First-principles data

r²SCAN with half a core hole gives an O atom (neighbours Ga at 1.89 Å (which has 4 O), Ga at 1.89 Å (4 O), Ga at 1.98 Å (5 O)) in amorphous mixed oxide of indium, gallium and zinc in the atomic proportions 1:2:1 (non-defective cell, melt-quench realization 3, spectrum broadened by 1 eV, photon energies calibrated using the experimental ZnO peak) (remark: such values missed their lab check; a learned potential made the glass) an oxygen K-edge XAS onset (0.25 Mb cross-section threshold) of 532.97 eV, a centre of gravity of the oxygen K-edge X-ray absorption spectrum over 528–548 eV of 539.57 eV, an E_peak (O K-edge XAS, peak 1 of 3) of 535.3 eV, an O K-edge photoabsorption peak location (no. 2 of 3) of 540.6 eV and an O K-edge photoabsorption peak location (no. 3 of 3) of 544.6 eV. LAK with a full core hole on r²SCAN geometries gives an O atom (of a hydroxyl; neighbours Zn at 1.97 Å (which has 4 O), Zn at 2.17 Å (4 O), In at 2.20 Å (5 O); H at 0.970 Å; 0.97 Å from the defect) at interstitial H (charge +1; as a hydroxyl; nearest metals Zn at 2.4 Å, In at 2.6 Å, Zn at 2.6 Å, Zn at 2.8 Å and In at 2.9 Å) in low-density amorphous InGaZnO4 (5.24 g/cm³) (spectrum broadened by 1 eV, photon energies calibrated using the experimental ZnO peak) (remark: such values missed their lab check; a learned potential made the glass) an oxygen K-edge XAS onset (0.25 Mb cross-section threshold) of 533.51 eV, a centre of gravity of the oxygen K-edge X-ray absorption spectrum over 528–548 eV of 539.33 eV, an E_peak (O K-edge XAS, peak 1 of 3) of 536.1 eV, an O K-edge photoabsorption peak location (no. 2 of 3) of 541.0 eV and an O K-edge photoabsorption peak location (no. 3 of 3) of 546.8 eV. r²SCAN with half a core hole gives an O atom (of a hydroxyl; neighbours Zn at 2.06 Å (which has 5 O), Ga at 2.08 Å (5 O), In at 2.12 Å (6 O); H at 0.997 Å; 1.0 Å from the defect) at interstitial H (charge +1; as a hydroxyl; nearest metals Zn at 2.5 Å, Ga at 2.5 Å, In at 2.6 Å, Ga at 2.7 Å and In at 2.8 Å) in amorphous mixed oxide of indium, gallium and zinc in the atomic proportions 2:1:1 (spectrum broadened by 1 eV, photon energies calibrated using the experimental ZnO peak) (remark: such values missed their lab check; a learned potential made the glass) an oxygen K-edge XAS onset (0.25 Mb cross-section threshold) of 534.36 eV, a centre of gravity of the oxygen K-edge X-ray absorption spectrum over 528–548 eV of 540.33 eV and a photon energy at the only peak of the oxygen K-edge X-ray absorption spectrum of 541.3 eV. r²SCAN with a full core hole gives an O atom (of a hydroxyl; neighbours Zn at 1.97 Å (which has 4 O), In at 2.20 Å (6 O); H at 0.988 Å; 0.99 Å from the defect) at interstitial H (charge +1; as a hydroxyl; nearest metals Zn at 2.4 Å, In at 2.6 Å, Ga at 2.7 Å, In at 3.1 Å and In at 3.1 Å) in amorphous mixed oxide of indium, gallium and zinc in the atomic proportions 3:1:1 (spectrum broadened by 1 eV, photon energies calibrated using the experimental ZnO peak) (remark: such values missed their lab check; a learned potential made the glass) an oxygen K-edge XAS onset (0.25 Mb cross-section threshold) of 533.09 eV, a centre of gravity of the oxygen K-edge X-ray absorption spectrum over 528–548 eV of 539.44 eV, an E_peak (O K-edge XAS, peak 1 of 2) of 534.7 eV and an O K-edge photoabsorption peak location (no. 2 of 2) of 538.7 eV.